Calculated properties

We ran r2SCAN+rVV10 on the cubic TiRu(110)/cubic Bi4Si3O12(110) interface (remark: this method failed a lab check: work of separation) and found that its work of separation (WoS) is 2.60 J/m^2.
When the HfO2(011) [Pbca]/cubic ZrO2(110) heterojunction is calculated with r2SCAN+rVV10 with HSE06 band edges, the VBM of HfO2 relative to ZrO2 is -0.390 eV and the CBM of HfO2 relative to ZrO2 is 0.625 eV.
When R-3m PdCoO2(01-12) on I41/a CaWO4(112) is calculated with r2SCAN+rVV10 (remark: this method failed a lab check: work of separation), the work of separation (WoS) is 0.856 J/m^2.
We ran r2SCAN+rVV10 with HSE06 band edges on tetragonal YSi2(103)/trigonal HfS2(0001) (remark: this method failed a lab check: a barrier's change between two metals on one substrate) and found that its electron Schottky barrier is 0.245 eV and its hole Schottky barrier is 1.60 eV.
When BT4 (space group Pmmn) is calculated with r²SCAN, the ρ_calc is 4.50 g/cc, the energy above the convex hull of competing phases is 9 meV/atom and the cohesive energy of the solid is 6.67 eV atom⁻¹. As measured, BaTi4O9 (Pmmn) has a density of 4.55 g/cm³ (orthorhombic).
We ran r²SCAN on Sc2WO6 (space group P321) and found that its K_0 is 172 GPa.
We ran r2SCAN+rVV10 on the orthorhombic VB(010)/cubic TaN(100) interface, coincidence cell 2 and found that its work of separation (WoS) is 3.49 J/m^2, its closest atomic contact across the interface is 2.04 Å and its junction contact potential is 1.10 eV.
When the trigonal CaMg2N2(10-11)/hexagonal ZnO(10-10) interface is calculated with r2SCAN+rVV10, the work of separation (WoS) is 1.50 J/m^2, the closest atomic contact across the interface is 2.02 Å and the potential step due to the interface dipole is -1.84 eV.
We ran r2SCAN+rVV10 on Fm-3m CaSe(100) on Fm-3m SrS(100) and found that its work of separation (WoS) is 1.13 J/m^2, its closest atomic contact across the interface is 2.91 Å and its potential step due to the interface dipole is 0.771 eV.
We ran r2SCAN+rVV10 with HSE06 band edges on a bilayer with ZrNI on top of GeH (remark: this method failed a lab check: barrier for holes) and found that its VBM of GeH relative to ZrNI is 0.262 eV.
When the antiperovskite Ti3InN(100)/SiC(110) [F-43m] interface is calculated with r2SCAN+rVV10 (remark: this method failed a lab check: work of separation), the work of separation (WoS) is 3.85 J/m^2.
When I-42m Ag2BaGeS4(001) on P42/nmc HfO2(001) is calculated with r2SCAN+rVV10 with HSE06 band edges, the VBM of Ag2BaGeS4 relative to HfO2 is 3.35 eV and the CBM of Ag2BaGeS4 relative to HfO2 is -1.33 eV.